C–Ar pair (neutral atoms, isolated), lowest electronic state found, relative to the separate atoms; scalar-relativistic PBE0 (remark: not checked against measurements); V(r = 0.8 Å) 74.05 eV; V(r = 0.9 Å) 44.04 eV; V(r = 1 Å) 26.27 eV; V(r = 1.1 Å) 15.84 eV; V(r = 1.2 Å) 9.709 eV; V(r = 1.3 Å) 6.076 eV
F–Ge pair (neutral atoms, isolated), lowest electronic state found, relative to the separate atoms; scalar-relativistic ωB97M-V (remark: not checked against measurements); V(r = 1 Å) 36.55 eV; V(r = 1.1 Å) 18.21 eV; V(r = 1.2 Å) 7.497 eV; V(r = 1.3 Å) 1.334 eV; V(r = 1.4 Å) -2.132 eV; V(r = 1.5 Å) -3.998 eV
Na–Al pair (neutral atoms, isolated), lowest electronic state found, relative to the separate atoms; scalar-relativistic MP2 (remark: not checked against measurements); V(r = 0.8 Å) 93.74 eV; V(r = 0.9 Å) 57.43 eV; V(r = 1 Å) 36.66 eV; V(r = 1.1 Å) 24.47 eV; V(r = 1.2 Å) 17.07 eV; V(r = 1.3 Å) 12.38 eV
Br–Pt pair (neutral atoms, isolated), lowest electronic state found, relative to the separate atoms; scalar-relativistic MP2 (remark: not checked against measurements; lacks spin-orbit coupling, which matters here); V(r = 1.8 Å) 0.712 eV; V(r = 2 Å) -2.223 eV; V(r = 2.2 Å) -2.950 eV
Ne–I pair (neutral atoms, isolated), lowest electronic state found, relative to the separate atoms; scalar-relativistic r²SCAN (remark: not checked against measurements); V(r = 0.2 Å) 9509.9 eV; V(r = 0.25 Å) 5859.6 eV; V(r = 0.3 Å) 3885.1 eV; V(r = 0.35 Å) 2712.7 eV; V(r = 0.4 Å) 1937.1 eV; V(r = 0.45 Å) 1399.6 eV
Cl–Hf pair (neutral atoms, isolated), lowest electronic state found, relative to the separate atoms; scalar-relativistic MP2 (remark: not checked against measurements; lacks spin-orbit coupling, which matters here); V(r = 1 Å) 127.5 eV; V(r = 1.1 Å) 82.21 eV; V(r = 1.2 Å) 53.49 eV; V(r = 1.3 Å) 33.63 eV; V(r = 1.4 Å) 20.45 eV; V(r = 1.5 Å) 11.56 eV
Be–W pair (neutral atoms, isolated), lowest electronic state found, relative to the separate atoms; scalar-relativistic ωB97M-V (remark: not checked against measurements; lacks spin-orbit coupling, which matters here); V(r = 2.2 Å) -1.044 eV
Na–Ir pair (neutral atoms, isolated), lowest electronic state found, relative to the separate atoms; scalar-relativistic MP2 (remark: not checked against measurements; lacks spin-orbit coupling, which matters here); V(r = 1.5 Å) 9.768 eV; V(r = 1.6 Å) 6.555 eV; V(r = 1.8 Å) 2.060 eV; V(r = 2 Å) -0.122 eV; V(r = 2.2 Å) -1.216 eV
Li–Re pair (neutral atoms, isolated), lowest electronic state found, relative to the separate atoms; scalar-relativistic PBE0 (remark: not checked against measurements; lacks spin-orbit coupling, which matters here); V(r = 0.7 Å) 122.8 eV; V(r = 0.8 Å) 74.89 eV; V(r = 0.9 Å) 46.21 eV; V(r = 1 Å) 28.79 eV; V(r = 1.1 Å) 18.27 eV; V(r = 1.2 Å) 11.98 eV
an isolated pair of neutral S and Ar atoms, lowest electronic state found, relative to the separate atoms; scalar-relativistic PBE0 (remark: not checked against measurements); V(r = 1.6 Å) 5.496 eV; V(r = 1.8 Å) 2.579 eV; V(r = 2 Å) 1.566 eV; V(r = 2.2 Å) 1.313 eV; V(r = 2.4 Å) 0.732 eV; V(r = 2.6 Å) 0.358 eV
an isolated pair of neutral Co and Mo atoms, lowest electronic state found, relative to the separate atoms; scalar-relativistic PBE0 (remark: not checked against measurements); V(r = 2 Å) -0.143 eV
In–Au pair (neutral atoms, isolated), lowest electronic state found, relative to the separate atoms; scalar-relativistic r²SCAN (remark: not checked against measurements); V(r = 0.9 Å) 497.5 eV; V(r = 1 Å) 316.6 eV; V(r = 1.1 Å) 204.3 eV; V(r = 1.2 Å) 133.1 eV; V(r = 1.3 Å) 87.15 eV; V(r = 1.4 Å) 56.19 eV